hexagonal lanthanum(III) oxide (P-3m1), La-site vanadium, charge +2 / r2SCAN meta-GGA / mean Bader charge on 4 O atoms at 1.7 Å from the defect centre -1.14 e / mean Bader charge on 2 La atoms at 3.4 Å from the defect centre 2.09 e / Bader charge of one La atom 3.5 Å from the defect center 2.09 e / mean Bader charge on 3 O atoms at 3.6 Å from the defect centre -1.40 e / mean Bader charge on 5 La atoms at 4.0 Å from the defect centre 2.11 e
hydroxylated m-HfO2(-111) surface with terminal OH, bridging OH and H2O coverages of 2.3, 2.3 and 2.3 nm⁻², O atom (in C5H7O2; bonded to C; accepting 3 H bonds from O) of reacted acetylacetone (enol) (split into C5H7O2 (on Hf) and H (on O)), coverage 0.76 per nm² / r2SCAN on r2SCAN+rVV10 geometries (remark: other products may be lower) / Bader charge on O in the ground state -1.25 e / Bader atomic charge q(O) in the core-hole final state, hole charge counted -0.75 e / gain in QTAIM electron population of the adsorbate due to the core hole (exaggerates the charge transfer) 0.16
m-zirconium oxide, Zr-site Hf next to Zr-site Hf, charge 0, atom: O with 2 Hf at 2.14 to 2.25 Å and 2 Zr at 2.17 to 2.28 Å, 2.1 Å from the defect / r2SCAN meta-GGA / ground-state Bader charge of O -1.36 e / defect-induced change in the Bader charge on oxygen 0.00 e
α-cristobalite SiO2(101) surface with 4.9 single silanol groups per nm², O atom (in C4H12NO3Si; bonded to 2 O; accepting an H bond from O) of the adsorbed product of the step O-SiH2(NHtBu)* + O3 → O-SiH(NHtBu)(OOOH)* (earlier: SiH2(NHtBu)2 binds at O-H and loses NHtBu as tBuNH2), coverage 0.61 per nm² / r2SCAN on r2SCAN+rVV10 geometries (remark: the product may have lower forms) / Bader charge on O in the ground state -0.06 e
hydroxylated wurtzite ZnO(0001), with 5.6 bridging OH per nm², surface O atom (bonded to H and Zn; accepting an H bond from O; 0.6 Å above the adsorbate-free surface's top heavy atom) beside the adsorbed product of the step OH* + H2O2 → OOH* + H2O, coverage 0.92 per nm² / r2SCAN on r2SCAN+rVV10 geometries (remark: the slab has an unscreened polarization field; the product may have lower forms) / Bader charge on O in the ground state -1.27 e / Bader atomic charge q(O) in the core-hole final state, hole charge counted -0.80 e